First-principles data

amorphous In-Ga-Zn oxide (In:Ga:Zn = 2:1:2), O atom (bonded to 1 In, 1 Ga and 2 Zn; 3.89 Å from the defect) at an O vacancy (charge 0; the missing O was bonded to 2 Ga and 1 Zn; nearest metals Ga at 1.4 Å, Ga at 1.7 Å, Zn at 2.0 Å, Zn at 3.0 Å and In at 3.2 Å) by LAK on r²SCAN geometries (remark: such values missed their lab check; a learned potential made the glass) => quadrupole coupling C_Q of ¹⁷O 3.34 MHz
diamond cubic Si [Fd-3m], chromium-boron pair (Cr_i–B_Si), charge +1, spin 2, about Cs symmetry, nucleus: Si with 4 Si at 2.35 to 2.36 Å, 4.81 Å from the atom with the most spin, mean of 3 alike by r²SCAN on HSE06 geometries (remark: the isotropic part lacks core polarization) => isotropic ²⁹Si hyperfine coupling a -6.28 MHz, axial ²⁹Si hyperfine coupling b (A∥ = a + 2b) -0.62 MHz
the sublimation 1/3 Ru3(CO)12(s) → RuC4O4(g), molecular crystal, space group P21/c, 4 formula units per primitive cell by PBE0-D4//rev-vdW-DF2 (remark: the same calculation in rev-vdW-DF2 missed its lab check on differences between like compounds) => static sublimation energy (no vibrations) 170.5 kJ/mol, sublimation enthalpy at 298 K 164.2 kJ/mol
β-Si3N4, yttrium substitutional on silicon (Y_Si), charge +1, spin 1, about Cs symmetry, nucleus: N with 2 Si at 1.78 Å, with the most spin by r²SCAN on HSE06 geometries => quadrupole coupling eQVzz/h of ¹⁴N -2.94 MHz, net spin on the atom (in its Voronoi cell) 1.381 electrons
fluorinated (111) surface of cubic bixbyite In2O3 with 3.4 bridging F atoms per nm², surface In atom (bonded to 5 O and F; 1.3 Å below the surface's top heavy atom; one of 3 alike) by PBEsol ΔSCF on r²SCAN+rVV10 geometries (remark: its lab check passed, but had no case like this; its calibration, in a metal, may not carry over) => core-level In 3d5/2 binding energy (from the vacuum level, calibrated to one measured line) 449.99 eV
substitutional Mg at a site 2.2 Å below the Nb(110) surface by RPBE on rescaled rev-vdW-DF2 geometries (remark: the same calculation in rev-vdW-DF2 missed its lab check on pure metals) => substitution energy (Mg taken from solid Mg, Nb returned to solid Nb) 1.07 eV, segregation energy (from the like site 4.6 Å deep, negative if this site is favored) 0.29 eV
baddeleyite-type HfO2, calcium substitutional on hafnium (Ca_Hf), q = -2, defect density 1×10²⁰ cm⁻³, without phonon-carrier scattering, orientational average by r²SCAN + T-matrix and Boltzmann transport (remark: this method missed its lab check on dopants that give free carriers; the host's anharmonic force constants fit less well than usual) => lattice thermal conductivity at 300 K (with only the defect's mass change) 12.3 W/(m K)
gas-phase ligand exchange Ni(CH2CHCH2)Cp + AlCl3 → NiCpCl + Al(CH2CHCH2)Cl2 by collision-limit rate theory on PBE0-D3(BJ)//ωB97X-D3(BJ) (remark: not checked against measurements; no saddle was found, and the real rate may be far lower; needs a change of spin, so may be far slower) => log10 of an upper bound on the rate constant in cm³ molecule⁻¹ s⁻¹ (100 °C, triplet path, high-pressure limit) -15.4, log10 of an upper bound on the rate constant in cm³ molecule⁻¹ s⁻¹ (200 °C, triplet path, high-pressure limit) -13.8, log10 of an upper bound on the rate constant in cm³ molecule⁻¹ s⁻¹ (300 °C, triplet path, high-pressure limit) -12.8, log10 of an upper bound on the rate constant in cm³ molecule⁻¹ s⁻¹ (400 °C, triplet path, high-pressure limit) -12.0
gaseous PtOF⁻, triplet, anion of: fluorooxoplatinum by ωB97M-V//ωB97X-D3(BJ) (remark: the singlet is spin-contaminated, so the true gap is probably about twice this) => electronic energy of the singlet relative to the triplet 0.35 eV
rhombohedral AlF3, iron substitutional on aluminum (Fe_Al) by HSE06 hybrid DFT (remark: a charge may not be stable; a further charge may be stable; the carriers may be the host's own; this method missed its lab check) => highest stable charge 2 e
CO adsorbed on Rh(211), surface cell area 1.07 nm² by RPBE//rev-vdW-DF2 => mean adsorption energy per adsorbate (negative if bound) (14.1 per nm²) -0.97 eV, mean adsorption energy per adsorbate (negative if bound) (15.0 per nm²) -0.84 eV
amorphous InGaZnO_x (In/Ga/Zn molar ratio 4/2/3), O atom (bonded to 2 In and 2 Zn at 1.93 to 2.38 Å), sample 1, generated by quenching, no defect introduced by HSE06 on r²SCAN geometries (remark: such values missed their lab check; a learned potential made the glass) => quadrupole coupling C_Q of ¹⁷O 2.15 MHz
Ag adatom on free-standing graphene with a tetravacancy (one C and its three nearest neighbours removed) by HSE06+rVV10 on r²SCAN+rVV10 geometries (remark: not checked against measurements; leaving the opening costs more; this method shows no barrier at that structure) => barrier to pass through the sheet from its deepest site -0.09 eV
zincblende InAs [F-43m], hydrogen at an interstitial site (H_i), defects of charge +1 at 1 × 10²⁰ cm⁻³, no scattering by free electrons or holes by PBEsol (partly with r²SCAN force constants) + T-matrix and Boltzmann transport (remark: the same calculation in r2SCAN missed its lab check on dopants that give free carriers; the defect's scattering is probably a little low; the host's gap nearly or wholly closes in this functional; rough, as an atom is too loosely held to be harmonic) => lattice thermal conductivity at 300 K (free paths limited by boundaries to 20 nm) 2.55 W/(m K), lattice thermal conductivity at 300 K (free paths limited by boundaries to 100 nm) 4.51 W/(m K), lattice thermal conductivity at 300 K (free paths limited by boundaries to 1000 nm) 7.05 W/(m K)
an extra Ga atom in hydrogenated amorphous silicon carbonitride (SiCN:H) with 39% H, charge +3, Fermi level at mid-gap, mean over cells' lowest sites by r2SCAN meta-GGA (remark: not checked against measurements; the glass is a bond-switching model; the glass settled further in some cells) => solution energy (against bulk Ga) 6.43 eV, solution energy (against a free Ga atom) 3.59 eV
reaction Ru(Me-amd)2(CO)2* → Ru(Me-amd)(CO)2* + Me-amd* on Ru(10-15), Me-amd: N,N'-dimethylacetamidinate by RPBE//rev-vdW-DF2 => activation barrier from the adsorbed reactant 0.04 eV, energy of the transition state relative to the gas-phase reactant -1.84 eV
Cu2O(100) with 5.6 bridging OH/nm² (model of native copper oxide), reaction O-H* + Ta(NMe2)5 → O-Ta(NMe2)4* + HNMe2 (Ta(NMe2)5 = pentakis(dimethylamido)tantalum), at a gas pressure of 10 Pa, in a 1.43 nm² simulation cell by transition-state theory on r²SCAN+rVV10 (remark: not checked against measurements) => Arrhenius activation energy of desorption of the gaseous product (250 °C) 0.79 eV, log10 of the prefactor of desorption of the gaseous product in s⁻¹ (250 °C) 18.9, log10 of the rate constant of desorption of the gaseous product in s⁻¹ (250 °C) 11.3
amorphous InGaZnO_x (In/Ga/Zn molar ratio 1/2/1), O atom (bonded to 1 In and 2 Ga; to 1 In, 2 Ga and 1 Zn without the defect; 3.79 Å from the defect) at an O vacancy (charge 0; the missing O was bonded to 1 In and 2 Ga; nearest metals In at 1.6 Å, Ga at 1.7 Å, Ga at 2.9 Å, In at 3.1 Å and Zn at 3.4 Å) by HSE06 on r²SCAN geometries (remark: such values missed their lab check; a learned potential made the glass; includes a lasting rearrangement of the glass) => quadrupole coupling C_Q of ¹⁷O 5.05 MHz
bare amorphous InGaZnO4 substrate, In atom (bonded to 2 C and N, and to O of the surface) of intact adsorbed (3-dimethylaminopropyl)dimethylindium, adsorbed at a surface density of 0.86 × 10¹⁴ per cm² by PBEsol ΔSCF on r²SCAN+rVV10 geometries (remark: its lab check passed, but had no case like this; one small patch, and a learned potential made the glass; partly dissociated, with a bond stretched by over 18%; at best metastable, as a reacted form is lower) => core-level In 3d5/2 binding-energy shift (relative to the substrate's own line) 0.47 eV
bare α-Al2O3(0001), recoil ejection of Al from the surface, kick along the outward normal to the Al atom, which has 6 Al-O bonds to the surface and lies 1.01 Å below the highest atom, 1.37 nm² cell at 0 K, one trajectory after a recoil of 25.2 eV by r²SCAN molecular dynamics => rise of the Al (at 34.21 fs) 3.57 Å, rise of the Al (at 40.36 fs) 4.02 Å, rise of the Al (at 48.51 fs) 4.56 Å, rise of the Al (at 56.12 fs) 5.00 Å, rise of the Al (at 66.42 fs) 5.53 Å, rise of the Al (at 78.17 fs) 6.07 Å
polar orthorhombic HfO2 containing Sn on 6.25% of cation sites and uncompensated V_O on 3.12% of O sites, no applied stress, Hf30Sn2O62 quasirandom supercell (one configuration), homogeneous reversal via polar-spacer layer interchange by r²SCAN+rVV10 (remark: another path to the same state is lower) => volume per cation site (at the transition state) 35.05 Å³, calculated band gap (at the transition state) 3.39 eV
reaction Ir(MeCp)(cod)* → Ir(MeCp)* + cod* on Ir(111), cod: 1,5-cyclooctadiene by rev-vdW-DF2 (remark: this method missed its lab check; DFT didn't follow the whole path) => activation barrier from the adsorbed reactant 1.68 eV, energy of the transition state relative to the gas-phase reactant 0.39 eV
single iridium adatom on suspended monolayer TaS2 (1H polytype) without defects, as adsorbed by rev-vdW-DF2 (remark: the same calculation in r2SCAN+rVV10 missed its lab check) => distance from the sheet's mid-plane 1.67 Å
(0001) LaF3, reaction La* + 3 F* + en(g) → La vacancy + LaF3(en)(g) (en = ethylenediamine) at a top La atom (originally bonded to 9 F), 1.33 nm² surface cell by r²SCAN+rVV10 (remark: not checked against measurements) => overall reaction energy per atom removed 4.72 eV